| Formula | Space group | Theory | Remark | Highest-frequency Γ mode without LO–TO splitting [cm⁻¹] |
|---|---|---|---|---|
| hexagonal MoNbN2 | P-6m2 | PET-MAD-S 1.6 (machine-learned potential) | without LO-TO splitting | 631 |